| Formula | System | Method | Remark | Adsorption energy (negative if bound) [eV] |
|---|---|---|---|---|
| AlCl3 adsorbed on bare α-quartz SiO2(0001) with siloxane-bridge termination | undissociated, 0.70 molecules/nm² | RPA@PBEsol//r2SCAN+rVV10 | not checked against measurements; counts from the monomer, though the vapour can be largely dimers | -0.55 |
| SiPh(OMe)3 adsorbed on Si(100)-(2×1), with one Cl on each dimer atom | undissociated, 0.42 molecules/nm² | r2SCAN+rVV10 | not checked against measurements | -0.56 |